Calculated properties

orthorhombic TiNb₃B₄ (Pmm2, no. 25), gallium-for-boron substitution (GaB) (site 4 of 4), 1 out of 16 by OFR2 -> N(E) within ~0.4 eV of E_F 0.306 states/eV per atom
rhombohedral Hf₂ZrNbN₄ (R-3m, no. 166) by HSE06 (remark: doubtful) -> N(E) within ~0.4 eV of E_F 0.295 states/eV per atom
Nb7Rh (R-3m) by PBEsol -> N(E) within ~0.4 eV of E_F 0.875 states/eV per atom
hexagonal TiCo₆P₄ (P-6m2, no. 187), chlorine-for-phosphorus substitution (ClP) (6-fold site), 1 out of 12 by vdW-DF2 -> N(E) within ~0.4 eV of E_F 0.878 states/eV per atom